We ran HSE06, with r²SCAN's spin-orbit correction on K2Na2ZnAs2 (R-3m) and found that its theoretical photodiode band gap is 1.23 eV.
When Tl4Ge8S3 (#166) (wavelength: 850, thickness: 1500, diameter: 20, bias: 2, gap: HSE06, bands: hse06) is calculated with HSE06, with r²SCAN's spin-orbit correction, the theoretical photodiode band gap is 0.60 eV.
When ordered RuTe1.75Se0.25 (#146) (wavelength: 670, thickness: 2500, diameter: 30, bias: 5, gap: HSE06, bands: semilocal) is calculated with HSE06, with r²SCAN's spin-orbit correction, the theoretical photodiode band gap is 0.84 eV.
We ran HSE06, with r²SCAN's spin-orbit correction on GaGeAsSe (P63mc) (wavelength: 580, thickness: 500, diameter: 5, bias: 0, gap: HSE06, bands: semilocal) and found that its theoretical photodiode band gap is 1.07 eV.
When Sr2Ca2Bi3PaO12 (P1) (wavelength: 580, thickness: 600, diameter: 10, bias: 0.5, gap: HSE06, bands: semilocal) is calculated with HSE06, with r²SCAN's spin-orbit correction, the theoretical photodiode band gap is 1.36 eV.
We ran HSE06, with r²SCAN's spin-orbit correction on NaBiO2 (#15) (wavelength: 430, thickness: 400, diameter: 20, bias: 0.8, gap: HSE06, bands: semilocal) and found that its theoretical photodiode band gap is 2.02 eV.
We ran HSE06, with r²SCAN's spin-orbit correction on RbMgAsO4 (#11) and found that its theoretical photodiode band gap is 5.54 eV.